DFT results

| Formula | Symmetry | System | Theory | Remark | Density of states within about 0.4 eV of the Fermi level [states/eV per atom] |
|---|---|---|---|---|---|
| AlGaNSb | Pc | - | GGA-PBE | - | 0.117 |
| VMo2NbO8 | Pmmm | at 12 GPa | GGA-PBEsol | doubtful | 0.525 |